formula & space group & case & method & remark & result \\
\hline
TiSi2 & Cmcm & free-standing 1.51 nm diameter [001] nanowire, 45 atoms per repeat, as Ti15Si30, 300 K, current along the wire, by projection on atomic spheres & r²SCAN & magnetic here, unlike the bulk, perhaps spuriously & relative contribution of under-coordinated atoms to the ballistic conductance 72.0 % \\
OsAl & Pm-3m & free-standing 1.06 nm thick (110) film, 5 atomic layers, 300 K, current along [001], by projection on atomic spheres & r²SCAN & - & ballistic conductance projected onto layer 1 from the top (Al + Os), normalized to the total 23.3 %; ballistic conductance projected onto layer 2 from the top (Al + Os), normalized to the total 19.6 %; ballistic conductance projected onto layer 3 from the top (Al + Os), normalized to the total 14.0 % \\
Mo & Im-3m & free-standing 1.18 nm thick (111) film, 13 atomic layers, with 5.8 F atoms/nm² adsorbed in an ordered layer on the top face, 300 K, current along [10-1], by projection on atomic spheres & r²SCAN & - & proportion of the total ballistic conductance G_bal in the fluorine adlayer 0.6 %; proportion of the total ballistic conductance G_bal in atomic plane 1, counting from the top 11.3 %; proportion of the total ballistic conductance G_bal in atomic plane 2, counting from the top 4.9 %; proportion of the total ballistic conductance G_bal in atomic plane 3, counting from the top 8.9 %; proportion of the total ballistic conductance G_bal in atomic plane 4, counting from the top 5.0 %; proportion of the total ballistic conductance G_bal in atomic plane 5, counting from the top 7.4 % \\
CuAl2 & I4/mcm & unsupported (100) film with a thickness of 1.1 nm, made, 11 atomic layers, both faces Al-terminated and cut 1.09 Å above the next Al layer, with 3.5 H atoms/nm² adsorbed in an ordered layer on the top face, 300 K, current along [001], by projection on atomic spheres & r²SCAN & partly reconstructed from the ideal cut & proportion of the total ballistic conductance G_bal in the hydrogen adlayer 0.4 %; relative contribution of atomic layer 1 from the top (aluminum) to the ballistic conductance 6.1 %; relative contribution of atomic layer 2 from the top (aluminum) to the ballistic conductance 6.4 %; relative contribution of atomic layer 3 from the top (copper) to the ballistic conductance 15.0 %; relative contribution of atomic layer 4 from the top (aluminum) to the ballistic conductance 5.3 %; relative contribution of atomic layer 5 from the top (aluminum) to the ballistic conductance 6.3 % \\
IrSi & Pnma & free-standing 1.94 nm thick (100) film, 21 atomic layers, both faces Si-terminated and cut 1.00 Å above the next Ir layer, 300 K, current along [010], by projection on atomic spheres & r²SCAN & - & relative contribution of atomic layer 1 from the top (silicon) to the ballistic conductance 0.9 %; relative contribution of atomic layer 2 from the top (iridium) to the ballistic conductance 13.9 %; relative contribution of atomic layer 3 from the top (silicon) to the ballistic conductance 0.6 %; relative contribution of atomic layer 4 from the top (silicon) to the ballistic conductance 0.6 %; relative contribution of atomic layer 5 from the top (iridium) to the ballistic conductance 12.4 %; relative contribution of atomic layer 6 from the top (silicon) to the ballistic conductance 0.5 % \\